| Formula | Symmetry | Method | Result |
|---|---|---|---|
| Ag3Cu2PuO6 | C2/m | r2SCAN+U | main component V$_{zz}$ of the EFG tensor at Cu -12.9 ×10²¹ V/m²; EFG asymmetry (Cu) 0.07; magnitude of e²qQ/h at the Cu site 68.7 MHz; highest pure quadrupole resonance frequency of copper 34.4 MHz |
| Ca$_2$LuO$_6$Ru | #14 | DFT-r2SCAN | O 2p orbital occupancy per atom 5.0; oxygen 2p band centre (filled states only, valence band top at zero) -2.64 eV |
| Cl$_6$Cs$_2$InTi | #71 | r2SCAN+U+rVV10 | hole effective mass along [010] 1.6 m₀; a-axis hole mass m$_h$,a 1.7 m₀; m*$_h$,∥c 1.8 m₀ |
| InRbScTe$_3$ | #11 | r2SCAN+rVV10 | intraband plasma frequency 1.63 eV; Fermi velocity v$_F$ (rms) 3.18 ×10⁵ m/s; ρλ 62.6 ×10⁻¹⁶ Ω m²; min. plasma freq. 0.48 eV; max. plasma freq. 2.36 eV; ρ × λ (best axis) 31.3 ×10⁻¹⁶ Ω m² |
| Sr3AsN | Pnma | r2SCAN+rVV10 | As 4s orbital occupancy per atom 1.8; arsenic 4s band centre (filled states only, valence band top at zero) -9.67 eV; As 4p orbital occupancy per atom 4.9; arsenic 4p band centre (filled states only, valence band top at zero) -1.63 eV; N 2p orbital occupancy per atom 4.9; nitrogen 2p band centre (filled states only, valence band top at zero) -0.95 eV |
| Ir$_3$Nb$_{12}$Ta | #47 | DFT-r2SCAN | Ta 5d orbital occupancy per atom 3.9; occupied Ta 5d band center relative to the Fermi level -1.88 eV; Nb 4d orbital occupancy per atom 4.2; occupied Nb 4d band center relative to the Fermi level -2.21 eV; Ir 5d orbital occupancy per atom 7.8; occupied Ir 5d band center relative to the Fermi level -3.43 eV |
| MnS$_2$Sc$_2$Se$_2$ | #8 | DFT-r2SCAN | volume per atom 21.6 Å³/atom |
| simple cubic elemental bismuth | #221 | r2SCAN+rVV10 | stiffness coefficient c$_{11}$ 154 GPa; stiffness coefficient c$_{12}$ -0.5 GPa; stiffness coefficient c$_{44}$ 20.3 GPa |